Calculated properties

a single Cr adatom at a B step (with a triangular microfacet) of Al(111) by r²SCAN+rVV10 (remark: the adatom is metastable, as it's lower once it enters or rearranges the surface) → distance to the nearest Al atom (at the step's foot) 2.60 Å, magnitude of its Hirshfeld spin moment (at the step's foot) 4.23 μB